Computed values

TiSiO4 [P321] was studied in rigid-ion Morse (force field), where its V/N equals 18.8 Å3/atom.
Sn3Ge3Se2STe3 [Cm] was studied in LDA, where its computed band gap equals 0.21 eV.